Simulation summary

When C$_{3}$NbZr$_{2}$ [Immm] is calculated with DFT-r2SCAN, the shear modulus is 192 GPa and the modulus of elasticity is 461 GPa.
We ran DFT-r2SCAN on Cu$_{2}$S$_{4}$SiSr [P3$_{1}$21] and found that its shear modulus is 36 GPa and its modulus of elasticity is 92 GPa.